{"formula": "non-crystalline In–Ga–Zn oxide with [In]:[Ga]:[Zn] = 4:2:3", "case": "In atom (bonded to 6 O at 2.06 to 2.57 Å), defect-free, quenched sample 5", "xc": "LAK on r2SCAN geometries", "remark": "such values missed their lab check, which had only other elements; a learned potential made the glass", "quadrupole coupling C_Q of ¹¹⁵In [MHz]": -189}
{"formula": "non-crystalline In–Ga–Zn oxide with [In]:[Ga]:[Zn] = 2:1:1", "case": "In atom (bonded to 6 O at 2.08 to 2.47 Å), defect-free, quenched sample 3", "xc": "LAK on r2SCAN geometries", "remark": "such values missed their lab check, which had only other elements; a learned potential made the glass; the sign means little, as η is near 1", "quadrupole coupling C_Q of ¹¹⁵In [MHz]": -221}
{"formula": "amorphous InGaZnO4 of low density (4.75 g/cm³)", "case": "In atom (bonded to 5 O; to 4 O without the defect; 3.20 Å from the defect) at interstitial H (charge -1; as a hydroxyl; nearest metals Zn at 2.6 Å, In at 2.7 Å, Ga at 2.7 Å, Zn at 2.8 Å and Ga at 2.9 Å)", "xc": "HSE06 on r2SCAN geometries", "remark": "such values missed their lab check, which had only other elements; a learned potential made the glass; metals trap two of the electrons, and in HSE06 such forms are almost never as stable as charge +1; includes a lasting rearrangement of the glass", "quadrupole coupling C_Q of ¹¹⁵In [MHz]": -159}
{"formula": "a-In-Zn-O (cation ratio In:Zn = 5:1)", "case": "In atom (bonded to 5 O; 3.87 Å from the defect) at interstitial H (charge +1; as a hydroxyl; nearest metals Zn at 2.6 Å, In at 2.7 Å, Zn at 2.8 Å, In at 2.9 Å and In at 3.2 Å)", "xc": "r2SCAN", "remark": "such values missed their lab check, which had only other elements; a learned potential made the glass", "quadrupole coupling C_Q of ¹¹⁵In [MHz]": -143, "field-gradient asymmetry η": 0.28}